compound & case & functional & remark & minimum E$_{seg}$ with respect to an equivalent bulk CoSi$_2$ site (negative if bound) [eV] \\
\hline
Σ11 (113) symmetric tilt grain boundary about the [1$\bar{1}$0] axis in fluorite CoSi$_2$, with Al substituting for Co & 1.07 solutes per nm² of boundary & DFT (PBEsol) & not checked against measurements & -0.92 \\